First-principles data

Cu2O (Pn-3m), Ga on Cu's site by r2SCAN with HSE06 band edges (remark: such peaks were too low in GaN) => emission peak if radiative (electron capture at charge +1) 1.04 eV